DFT results

compound	symmetry	case	functional	remark	result
H₂_ad → 2 H_ad on Rh(111) with a preadsorbed Cl layer of 7.0 atoms nm⁻²	-	slab area 1.01 × 10⁻¹⁴ cm² per cell	harmonic transition-state theory on r²SCAN+rVV10//rev-vdW-DF2	the same calculation in rev-vdW-DF2 missed its lab check on clean surfaces' barriers; the slab's lower magnetic state isn't used	log10 of the forward rate constant in s⁻¹ (200 °C) 10.3; log10 of the forward rate constant in s⁻¹ (300 °C) 10.2; log10 of the forward rate constant in s⁻¹ (400 °C) 10.2; log10 of the backward rate constant in s⁻¹ (300 °C, per site at unit coverages) 7.8; log10 of the reaction probability per collision from the gas (300 °C, if the layer doesn't block it) -1.8
gas-phase dissociation Ru(allyl)I(CO)2 → Ru(allyl)(CO)2 + I	-	-	B2GP-PLYP-D3(BJ)//ωB97X-D3(BJ)	not checked against measurements	bond dissociation energy at 0 K 2.29 eV
amorphous InGaZnO_x (In/Ga/Zn molar ratio 4/1/1)	-	O atom (of a hydroxyl; neighbours In at 2.10 Å (which has 5 O), In at 2.13 Å (5 O); H at 1.014 Å; 1.01 Å from the defect) at interstitial H (charge -1; as a hydroxyl; nearest metals In at 2.4 Å, In at 2.4 Å, In at 2.5 Å, In at 2.9 Å and Ga at 3.0 Å)	r²SCAN	such values missed their lab check; a learned potential made the glass; metals trap two of the electrons, and in HSE06 such forms are almost never as stable as charge +1; includes a lasting rearrangement of the glass; the sign means little, as η is near 1	quadrupole coupling C_Q of ¹⁷O 3.97 MHz; field-gradient asymmetry η 0.77
Sn-doped 4H-SiC (P6₃mc, 1.56% of Si sites substituted, 7.6×10²⁰ cm⁻³)	-	ordered neutral h-site dopants, 4 C neighbors, undoped-host lattice (r2SCAN), site sym. 3m, w/o SOC	LAK on r²SCAN geometries	not checked against measurements; another form is close in energy, and other methods may prefer it	shift of the valence band edge on doping (aligned at the host's cores) 0.014 eV; spectral weight kept by the valence band edge 96 %; share of the valence band edge on Sn 1.8 %; shift of the conduction band edge on doping (aligned at the host's cores) 0.002 eV; spectral weight kept by the conduction band edge 97 %; share of the conduction band edge on Sn 1.5 %
NiSi grain boundary (MnP structure type, asymmetric, 77°, planes (1 0 0)/(3 2̄ 6))	-	-	r²SCAN	-	excess volume per area 0.15 Å; shortest Si-Si distance 2.39 Å; shortest Si-Ni distance 2.14 Å; shortest Ni-Ni distance 2.37 Å
bare tungsten(110)	-	reaction [C2H6N]* + HfCl4 → Cl* + [C2H6N]HfCl3 at a full inhibitor layer of bis(dimethylamino)dimethylsilane (bound by SiMe2(NMe2)2 → SiC4H12N* + C2H6N*; 1.3 per nm²), at a gas pressure of 10 Pa, in a 1.48 nm² simulation cell	transition-state theory on rev-vdW-DF2//r²SCAN+rVV10	not checked against measurements; with estimated vibrations	log10 of the net rate per site in s⁻¹, ignoring competing reactions (150 °C) -5.7; log10 of the net rate per site in s⁻¹, ignoring competing reactions (250 °C) -4.8; log10 of the net rate per site in s⁻¹, ignoring competing reactions (350 °C) -4.2
La,Ta co-doped antipolar orthorhombic Pbca Hf₀.₅Zr₀.₅O₂ with 6.25% La and 6.25% Ta on the cation sites	-	no applied stress, one SQS realization with cell contents Hf₁₄Zr₁₄La₂Ta₂O₆₄	r²SCAN	not checked against measurements	energy relative to the polar Pca21 phase -12.4 meV per formula unit
Mg4Ir7As6	Im-3m	r2SCAN structure	r²SCAN with spin–orbit coupling + Boltzmann transport with a constant relaxation time	the same calculation in r2SCAN missed its lab check on Hall coefficients for a constant mean free path	ordinary weak-field Hall coefficient at 295 K (negative if electron-like) -0.028 ×10⁻¹⁰ m³/C
Al-terminated θ-CuAl2(110) / 11 atomic planes of Ta-terminated rock-salt TaN(111) / Al-terminated θ-CuAl2(110) junction	-	stack listed bottom to top, 3:7:3 surface unit cells, maximum strain 2.1%, twist between close-packed rows of successive crystals 17° then 17°	r²SCAN	this method missed its lab check; an idealized interface; a lower structure may exist	work of adhesion (between the TaN and the upper CuAl2) 3.63 J/m²
clean Cu₂O(111) surface	-	ordered monolayer of the alcohol C8H18O (R-OH → RO* + H*, R = octyl, H* on a surface anion), 1-molecule cell, 3.23 molecules/nm²	BEEF-vdW on rev-vdW-DF2 geometries	not checked against measurements; a non-stoichiometric surface may be more stable; protons moved, so the layer isn't quite the equation's product; includes a rearrangement of the surface	reaction energy per molecule (from the uncoated surface and the gas, negative if favourable) -1.46 eV
amorphous InGaZnO4	-	In atom (bonded to 5 O at 2.10 to 2.18 Å), defect-free, quenched sample 4	r²SCAN	such values missed their lab check, which had only other elements; a learned potential made the glass	quadrupole coupling C_Q of ¹¹⁵In 107 MHz; field-gradient asymmetry η 0.21
inward diffusion of O at the Al/Co-terminated CoAl(110) surface	-	the most weakly bound atom of an adsorbed layer of 10.3 O atoms/nm² (7 per cell), with the others left on the surface, from its most stable site on the surface to that up to 2.15 Å deep	RPBE + harmonic transition-state theory on rescaled rev-vdW-DF2 geometries and vibrations	not checked against measurements; magnetic, but relaxed without spin	log10 of the rate constant in s⁻¹ (200 °C) -2.5; log10 of the rate constant in s⁻¹ (300 °C) 0.3; log10 of the rate constant in s⁻¹ (400 °C) 2.1